DFT-HSE06 run on V_As near the Al₂O₃/GaAs(001) interface (Ga-terminated GaAs), interface 1, upper (001) surface of GaAs, cation-terminated, adjoining Al₂O₃: site 1.7 Å within GaAs, bonded to 4 Ga (remark: one site in one model; a metastable level; the defect moves or rebonds away from this site; includes a wider rearrangement of the stack; a lower state of another sort isn't counted; not converged with the cell's size; this method missed its lab check) finished: vertical CTL from q = 0 to q = +1 with respect to the GaAs VBM = 0.56 eV, reorganisation energy released in charge state +1 after vertical charge transition from 0 = 0.35 eV, ΔQ = (Σ m_i ΔR_i²)^½ between charge states +1 and 0 = 4.3 amu^½ Å
DFT-HSE06 run on V_As near the HfO₂/GaAs(001) interface (Ga-terminated GaAs), interface 1, upper (001) surface of GaAs, cation-terminated, adjoining HfO₂: site 7.6 Å within GaAs, bonded to 4 Ga (remark: one site in one model; one charge is only metastable; this method missed its lab check) finished: vertical CTL from q = +3 to q = +2 with respect to the GaAs VBM = 0.42 eV, reorganisation energy released in charge state +2 after vertical charge transition from +3 = 0.43 eV, vertical CTL from q = +2 to q = +3 with respect to the GaAs VBM = -0.50 eV, reorganisation energy released in charge state +3 after vertical charge transition from +2 = 0.49 eV, ΔQ = (Σ m_i ΔR_i²)^½ between charge states +3 and +2 = 5.1 amu^½ Å
DFT-HSE06 run on P vacancy near the interface of coherently strained In₀.₅Ga₀.₅P on GaAs(001), at a depth of 3.5 Å in the In₀.₅Ga₀.₅P from interface 1, with 2 Ga + 2 In as nearest neighbors (remark: one site in one model; one charge is only metastable; includes a wider rearrangement of the stack; this method missed its lab check; includes rebonding) finished: vertical CTL from q = -1 to q = -2 with respect to the GaAs VBM = 1.68 eV, reorganisation energy released in charge state -2 after vertical charge transition from -1 = 0.30 eV, vertical CTL from q = -2 to q = -1 with respect to the GaAs VBM = 0.88 eV, reorganisation energy released in charge state -1 after vertical charge transition from -2 = 0.49 eV, ΔQ = (Σ m_i ΔR_i²)^½ between charge states -1 and -2 = 11.0 amu^½ Å